Computed values

| formula | functional | remark | result | experimental value |
|---|---|---|---|---|
| Al2O3(0001) (R-3c) covered by Cu(111) (Fm-3m), lattice match 2 | r2SCAN+rVV10 with HSE06 band edges | this method failed a lab check: a barrier's change between two metals on one substrate | Schottky barrier Φ_n 4.92 eV; Schottky barrier Φ_p 3.28 eV | Cu on Al2O3 (amorphous): Schottky barrier for electrons = 3.6 eV (ALD film on (100) Si, not crystallized, internal photoemission) |
| GdSi on Si(001) | r2SCAN with HSE06 band edges | 4f levels left out | Schottky barrier Φ_n 0.333 eV; Schottky barrier Φ_p 0.786 eV | - |
| NaCl(100) (Fm-3m) covered by LaRh(010) (Cmcm) | r2SCAN+rVV10 with HSE06 band edges | this method failed a lab check: a barrier's change between two metals on one substrate | Schottky barrier Φ_n 1.37 eV; Schottky barrier Φ_p 5.31 eV | - |
| film of Fe(110) on ZnGa2O4(001) (spinel structure) | r2SCAN+rVV10 with HSE06 band edges | - | Schottky barrier Φ_n 0.856 eV | - |